First-principles data

Cd3Zn3S2Se4 (P3m1) by r2SCAN → E_form -0.8 eV/atom
tetragonal CoPtAg2Al4 (P4mm, no. 99) by LDA (remark: doubtful: it includes the strain energy of another functional's geometry) → E_form -0.4 eV/atom
InAl3NSb3 (R3m) by OFR2 → E_form -0.1 eV/atom
orthorhombic HgGe2SnSe4 (Cmmm, no. 65) by rMS-RPBEl (remark: doubtful: it includes the strain energy of another functional's geometry) → E_form -0.1 eV/atom
hexagonal Mg3Y3AgCuZn (P-6, no. 174) by optB88-vdW (remark: doubtful: it includes the strain energy of another functional's geometry) → E_form -0.3 eV/atom
monoclinic Co2Fe5Pd3 (P2/m, no. 10) by SevenNet-l3i5 (machine-learned potential) → E_form -0.1 eV/atom
K5H4Br (R-3m) by r2SCAN → E_form -0.6 eV/atom
tetragonal CaZrNb2O8 (I-4m2, no. 119) by SCAN+rVV10 (remark: doubtful: it includes the strain energy of another functional's geometry) → E_form -3.2 eV/atom